compound	space group	method	average volume per atom [A^3/atom]
AlIn2	Immm, orthorhombic	r2SCAN	23.1